titanium molybdenum aluminum carbide Ti<sub>2</sub>MoAlC<sub>2</sub> (No. 186), at 2.5 GPa by GGA-PBE → change in volume -1.336 %
Ge<sub>2</sub>SeTe (No. 166), at 1 GPa by GGA-PBE → change in volume -1.797 %